CsCl-type CoAl, boron substitutional on aluminum, 6.25% B; PBEsol (remark: doubtful: the k-mesh, or the interpolation on it, may be too coarse); DOS near EF (about ±0.4 eV) 0.494 states/eV per atom
L12 AuCu3 in Pm-3m, silver substitutional on gold, 1 in 8; HSE06; DOS near EF (about ±0.4 eV) 0.229 states/eV per atom
ZrTa2WC4 in I-4m2; HSE06; DOS near EF (about ±0.4 eV) 0.299 states/eV per atom
V6RhPd in Pm-3; r2SCAN; DOS near EF (about ±0.4 eV) 1.089 states/eV per atom
In4Ga3Te6Se in P-1, neutral selenium self-interstitial, 28-atom cell; r2SCAN; DOS near EF (about ±0.4 eV) 0.388 states/eV per atom
Pt3Ge2Si2 in P-1; r2SCAN+SOC; DOS near EF (about ±0.4 eV) 0.287 states/eV per atom
Ba2YFe3O8 in P4/mmm, fluorine substitutional on oxygen (site 3 of 3), 6.25% F; HSE06 (remark: not the ground state; doubtful: the cell isn't fully relaxed); DOS near EF (about ±0.4 eV) 0.070 states/eV per atom; spin polarization near the Fermi level -99.41 %; net spin magnetic moment per cell 29 μB; maximum spin magnetic moment on a single atom 4.137 μB
HfV2H4 in I41/a, nickel substitutional on vanadium, 25% Ni; WC; DOS near EF (about ±0.4 eV) 0.467 states/eV per atom
PtPd6Au in P4/mmm, neutral Pd vacancy (next to 2 Au, 8 Pd and 2 Pt), 32-atom cell; mBEEF; DOS near EF (about ±0.4 eV) 1.448 states/eV per atom
Ti5Rh3 in P63/mcm, neutral Ti vacancy (8-fold site), 32-atom cell; r2SCAN; DOS near EF (about ±0.4 eV) 1.058 states/eV per atom
Ta2CN in P-3m1; optB88-vdW; DOS near EF (about ±0.4 eV) 0.454 states/eV per atom
Sr3Ir2Ga4 in C2/m; PBEsol; DOS near EF (about ±0.4 eV) 0.592 states/eV per atom
Sc4TiN5 in I4/mmm; PBEsol; DOS near EF (about ±0.4 eV) 0.156 states/eV per atom
Ru2Si in Pnma; HSE12s; DOS near EF (about ±0.4 eV) 0.506 states/eV per atom
Ca5SbP2 in Fmmm, bismuth substitutional on phosphorus, 1 in 8; MVS; DOS near EF (about ±0.4 eV) 0.276 states/eV per atom
Hf5NbIn2 in C2/m, Sn substituting for In, 1 in 8; HSE06; DOS near EF (about ±0.4 eV) 0.581 states/eV per atom